We ran HSE06 on a complex of substitutional germanium and interstitial silicon in elemental silicon (Si) (charge -1, spin 1/2, about Cs symmetry, nucleus: Si with 4 Si at 2.35 to 2.37 Å, 5.24 Å from the atom with the most spin, mean of 2 alike) (remark: probably depends on the cell's size; sensitive to the k-mesh; rough, as it's sensitive to the k-mesh; the isotropic part lacks core polarization) and found that its ²⁹Si principal hyperfine coupling constant (smallest in magnitude) is -4.50 MHz, its middle principal silicon-29 HFC value by magnitude is -4.91 MHz and its ²⁹Si HF tensor principal value Aii (largest in magnitude) is -9.55 MHz.